Calculated properties

formula  symmetry  functional  remark  energy of formation [eV per atom]
Mg7HgS2Te6  Pm  DFT (PBEsol)  -  -0.8
La4NiPt5Mn2Si8  Fmm2  N12  doubtful: it includes the strain energy of another functional's geometry  -1.0
Sc3InBi2O4  Amm2  DFT (r2SCAN)  -  -2.3
Ti12Al6C5N  P-31m  DFT (PBEsol)  -  -0.9
TiNbCo2Cu  Pmc2_1  SOGGA  -  -0.1
Mn2CoB2  Cmmm  DFT (PBEsol)  -  -0.4
UCo  I213  SOGGA  doubtful: it includes the strain energy of another functional's geometry  -0.3
CsK2Au2  Cmc2_1  hybrid DFT (HSE06)  doubtful: it includes the strain energy of another functional's geometry  -0.2
FeCo3Ge  Cmcm  DFT-LDA  doubtful: it includes the strain energy of another functional's geometry  -0.1
CaMnCl6  C2  DFT (r2SCAN)  doubtful: it includes the strain energy of another functional's geometry  -1.7
NbMo4SSe9  Cm  HSE06+D3(BJ)  doubtful: it includes the strain energy of another functional's geometry  -0.8
Mg2B  C2/m  r2SCAN+rVV10  doubtful: it includes the strain energy of another functional's geometry  -0.1
CaScHf2N4  Imma  DFT (r2SCAN)  -  -1.9
monoclinic LaNbO4  -  DFT (r2SCAN)  -  -3.4
BaGe2  P4_332  hybrid DFT (HSE06)  -  -0.5
Ba2Zn2PAsO  Cm  GAM  doubtful: it includes the strain energy of another functional's geometry  -0.9
Cs4CrSe4  I-42m  DFT (r2SCAN)  -  -1.2
K4Si2AsP3  Cm  vdW-DF3-opt1  -  -0.5
Pt3Te2  R32  DFT (PBEsol)  -  -0.2
TaNi7As2  I4/mmm  DFT (PBEsol)  -  -0.3
Si3GeS4Se4  P1  N12  doubtful: it includes the strain energy of another functional's geometry  -0.5
TaFePt2  I4/mmm  DFT (PBEsol)  -  -0.6
MgCd2Y3PtCu2  Amm2  DFT (r2SCAN)  -  -0.5
AlP3  R-3m  rev-vdW-DF2  doubtful: it includes the strain energy of another functional's geometry  -0.3